First-principles data

Calculations on RbSbBrF3 (P-1) with r²SCAN yield a density of 4.23 g/cc, an energy relative to competing phases of -13 meV atom⁻¹ and a cohesive energy E_c of 3.58 eV atom⁻¹. In experiments on RbSbBrF3 (P-1), the density is 4.23 g/cm³ (triclinic, single crystal, measured density).

Calculations on CO4RbTl (P-6) with r²SCAN yield a density of 5.72 g/cc and a cohesive energy E_c of 4.49 eV atom⁻¹.

Calculations on Ni2S3Tl (P-3m1) with r²SCAN yield a density of 5.99 g/cc, an energy relative to competing phases of -13 meV atom⁻¹ and a cohesive energy E_c of 3.86 eV atom⁻¹.

Calculations on SrLaN3 (P4/mmm) with r²SCAN yield a density of 5.22 g/cc, a cohesive energy E_c of 4.90 eV atom⁻¹ and an electronic density of states at the Fermi level N(E_F) of 0.304 per eV per atom.

Calculations on CsSiTe3Zn (C2/m) with r2SCAN+rVV10 yield a density of 4.65 g/cc, an energy relative to competing phases of 59 meV atom⁻¹ and a cohesive energy E_c of 3.03 eV atom⁻¹.

With r2SCAN+rVV10, we obtain for S4TiTl4 (P21/c) a density of 6.59 g/cc, an energy relative to competing phases of -25 meV atom⁻¹ and a cohesive energy E_c of 3.79 eV atom⁻¹.

Calculations on Li4C2H3 (P-6m2) with r²SCAN yield a density of 1.44 g/cc, an energy relative to competing phases of 110 meV atom⁻¹, a cohesive energy E_c of 3.39 eV atom⁻¹ and an electronic density of states at the Fermi level N(E_F) of 0.03 per eV per atom.

Calculations on CsCu2RbSe2 (P21/m) with r2SCAN+rVV10 yield a density of 4.15 g/cc, an energy relative to competing phases of 4 meV atom⁻¹ and a cohesive energy E_c of 3.35 eV atom⁻¹.

With GGA-PBE, we obtain for Ba2Bi2Pt (Imm2) a density of 8.28 g/cc, an energy relative to competing phases of 42 meV atom⁻¹, a cohesive energy E_c of 3.65 eV atom⁻¹ and an electronic density of states at the Fermi level N(E_F) of 0.30 per eV per atom.

With r2SCAN+rVV10, we obtain for Rb2S4TeZn2 (C2/m) a density of 3.82 g/cc and a cohesive energy E_c of 3.11 eV atom⁻¹.

With r2SCAN+rVV10, we obtain for BaH4I4Sr3 (P4mm) a density of 4.83 g/cc, an energy relative to competing phases of 11 meV atom⁻¹ and a cohesive energy E_c of 3.33 eV atom⁻¹.

Calculations on LiYS2 (R-3m) with r²SCAN yield a density of 3.25 g/cc, an energy relative to competing phases of -46 meV atom⁻¹ and a cohesive energy E_c of 5.02 eV atom⁻¹.